Calculated properties

Task: estimate the HSE06 result for NaSr4SnSe4 (I-4).
Answer: computed direct band gap 1.72 eV and computed band gap in the presence of spin-orbit coupling 1.70 eV

Q: What does r2SCAN+rVV10 give for the (130) surface of MgZr4Pt4Au2Pb4Sn (I-4) (remark: may be polar)?
A: The surface energy γ is 1.5 J/m2.

Task: estimate the r2SCAN result for Ca3MgSnTe5 (No. 160).
Answer: magnetization M 0.0 Bohr magnetons per atom

Task: estimate the r2SCAN result for B12F3Mg5Sc10 (No. 157).
Answer: shear modulus of elasticity 59 GPa and Young's modulus 141 GPa

Q: What does r2SCAN give for the (10-11) surface of Rh4InSn3 (R3) (slab: large)?
A: The E_ads(H) from r2SCAN is -0.20 eV, the E_ads(S) from r2SCAN is -0.93 eV and the hydrogen adsorption energy minus sulfur adsorption energy with the r2SCAN meta-GGA functional is 0.73 eV.

Q: What does r2SCAN give for AlLiSi2Y4 (No. 12)?
A: The magnetization M is 0.0 Bohr magnetons per atom.

Task: estimate the PBEsol result for Hf2Sc6Zr (No. 38).
Answer: atomic volume 23 Å³/atom

Q: What does r2SCAN give for the (0001) surface plane of ordered Ge0.75Si0.25 (No. 156) (remark: may be polar)?
A: The surface energy γ is 1.4 J/m2.

Task: estimate the r2SCAN+rVV10 result for CuF7Hf (No. 4).
Answer: bulk modulus B_0 70 GPa

Q: What does PBEsol give for Y17Zr20N40 (R-3m)?
A: The atomic volume is 13 Å³/atom.

Q: What does r2SCAN give for the (100) surface plane of OsPSb (No. 14)?
A: The work function φ is 4.7 eV.

Task: estimate the r2SCAN result for CuSe2Ti (No. 160).
Answer: ρ_calc 5.73 g/cm3, energy above the convex hull of competing phases 83 meV atom⁻¹, cohesive energy per atom 4.30 eV/atom and electronic density of states at the Fermi level N(E_F) 0.31 per eV per atom

Task: estimate the r2SCAN result for Ba2LaIn4B4N4 (Fmm2).
Answer: bulk modulus B_0 62 GPa

Task: estimate the r2SCAN+rVV10 result for the (221) surface plane of AlNiPt2 (No. 123).
Answer: work function φ 4.8 eV

Task: estimate the r2SCAN result for AlNZr2 MAX phase.
Answer: enthalpy of formation -1.2 eV/atom

Task: estimate the r2SCAN result for ordered CsPt2Ge1.5Si0.5 (No. 62).
Answer: shear modulus of elasticity 22 GPa and Young's modulus 55 GPa